{"compound": "m-HfO2", "system": "nitrogen–fluorine complex (N_O–F_i), charge -1, spin 1/2, on the O site with 3 Hf at a mean 2.08 Å, about C1 symmetry, nucleus: Hf with 6 O at 2.04 to 2.27 Å and 1 N at 2.15 Å, 2.15 Å from the atom with the most spin", "method": "r2SCAN on HSE06 geometries", "remark": "this charge is never the stable one; the isotropic part lacks core polarization", "isotropic hyperfine coupling constant of ¹⁷⁷Hf [MHz]": -21.0, "axial hyperfine constant b of hafnium-177 with A∥ = a + 2b [MHz]": -0.67}